{"compound": "silver(001) slab", "space_group": "Im-3m, No. 229", "method": "DFT-r2SCAN", "surface energy [J/m²]": 1.1, "experiment": "Ag (Fm-3m): mean surface energy 1.14 J/m² (crystal-vapour)"}